Calculated properties

1. Zn₅Cu₂Hf₄ in P2/m: DFT (r2SCAN) unscreened plasma frequency 3.25 eV, rms Fermi velocity ⟨v_F²⟩^(1/2) 3.26 ×10⁵ m/s, electrical resistivity times electron MFP 16.6 ×10⁻¹⁶ Ω m², lowest plasma frequency ωp 2.37 eV, largest principal value of ωp 4.21 eV, ρλ along the most favorable axis 10.7 ×10⁻¹⁶ Ω m²
2. BiLa₂Te in R-3m: r²SCAN+rVV10 unscreened plasma frequency 3.71 eV, rms Fermi velocity ⟨v_F²⟩^(1/2) 6.42 ×10⁵ m/s, electrical resistivity times electron MFP 23.5 ×10⁻¹⁶ Ω m², lowest plasma frequency ωp 3.59 eV, largest principal value of ωp 3.96 eV, ρλ along the most favorable axis 20.8 ×10⁻¹⁶ Ω m²
3. CuNi₂Ta in Pmmn: DFT (r2SCAN) unscreened plasma frequency 3.89 eV, rms Fermi velocity ⟨v_F²⟩^(1/2) 3.66 ×10⁵ m/s, electrical resistivity times electron MFP 13.0 ×10⁻¹⁶ Ω m², lowest plasma frequency ωp 3.41 eV, largest principal value of ωp 4.41 eV, ρλ along the most favorable axis 10.3 ×10⁻¹⁶ Ω m²
4. Al₅Ni₄Nb in P4/mmm: DFT (r2SCAN) unscreened plasma frequency 4.72 eV, rms Fermi velocity ⟨v_F²⟩^(1/2) 5.43 ×10⁵ m/s, electrical resistivity times electron MFP 12.6 ×10⁻¹⁶ Ω m², lowest plasma frequency ωp 3.65 eV, largest principal value of ωp 5.18 eV, ρλ along the most favorable axis 10.6 ×10⁻¹⁶ Ω m²